At the transition-state theory on rev-vdW-DF2//r2SCAN+rVV10 level, Si3H8 adsorbed on amorphous SiO2 with 4.1×10¹⁴ OH/cm² (surface cell area 1.45 nm²) (remark: not checked against measurements; one patch of a glass that a learned potential made; the slab has a lower form) shows a kB T² d ln k_des/dT for molecular desorption at 250 °C of 0.52 eV, a log10 of the rate coefficient for molecular desorption in s⁻¹ at 150 °C of 10.9, a log10 of the rate coefficient for molecular desorption in s⁻¹ at 250 °C of 12.1 and a log10 of the rate coefficient for molecular desorption in s⁻¹ at 350 °C of 12.9.